At the r2SCAN+rVV10 level, the band of the Si-H stretch of SiH bonded to Ge (one mode per cell) at the reacting site after the step SiH3* → SiH* + H2(g) (at two bonded surface atoms (Ge-SiH3 and Ge-H)) on otherwise H-terminated Si(110) (1.3 nm² cell) (remark: the product may have lower forms) shows an ω_harm of 2020 cm⁻¹, an anharmonic wavenumber estimated from a Morse potential of 1942 cm⁻¹ and a harmonic wavenumber after deuteration (H → D) of 1453 cm⁻¹. According to r2SCAN+rVV10, a gain peak (mostly the symmetric C-H stretch of CH3 bonded to O) in the infrared difference spectrum (after less before, reacting groups only, field normal to the surface, 20 cm-1 line width) of the step O-H* + Si(nPr)(OMe)3 → O-Si(nPr)(OMe)2* + MeOH on amorphous SiO2 with 4.1 OH per nm² (1.5 nm² cell) (remark: such values missed their lab check in r2SCAN+rVV10; one small patch, and a learned potential made the glass; the product may have lower forms) has an ω_harm of 3012 cm⁻¹.